Simulation summary

According to hybrid DFT (HSE06), the gamma-manganese sulfide (101̄0) surface (P6₃mc) (outermost layer MnS, subsurface MnS, from the bulk band edges) has an IP of 6.87 eV.

According to r2SCAN with HSE06 band edges, substitutional lithium on the zinc site in defect chalcopyrite zinc thiogallate (I4̄) (under the most favorable growth conditions for the defect) (remark: further charges may be stable) has a defect formation energy of the +3 charge state for E_F at the valence band edge of 1.88 eV, a defect formation energy of the +1 charge state for E_F at the valence band edge of 2.04 eV, a defect formation energy of the 0 charge state for E_F at the valence band edge of 1.23 eV and a defect formation energy of the -1 charge state for E_F at the valence band edge of 1.88 eV.